compound, space group, system, functional, remark, result
ScTiP2, P4/mmm, -, r2SCAN+SOC, -, E_form -1.4 eV atom⁻¹
Cd2ZnSe2Te, P3m1, -, r2SCAN-L, -, theoretical lowest direct bandgap 0.896 eV
Co2Ge2Si, P-3m1, -, HSE06, without LO-TO splitting, highest Γ-point phonon frequency 319 1/cm
SrCaNI, R-3m, -, PBEsol, -, theoretical lowest direct bandgap 2.072 eV
Cu4TiTe4, I-42m, +1.5% axial strain along [110] at fixed cross-section, BLYP, -, theoretical energy gap 1.0 eV
HgZn3S3Te, R3m, -0.8% uniaxial strain along [1-100], PBEsol, "doubtful: the cells may differ in a second way, such as a distortion that only some of them made, so their differences needn't come from the stated change", energy difference ΔE with respect to the unstrained lattice -0.600 meV/atom; applied uniaxial stress (σ > 0 for tension) 0.114 GPa
RbAcSe2, P63/mmc, -, r2SCAN, -, mean atomic volume 37 Å^3/atom
Ag5PdSn2, I4/mmm, -, PBEsol, -, DOS within ~0.4 eV of E_F 0.348 states/eV per atom; ω_max(Γ) of the simulation cell 170.7 1/cm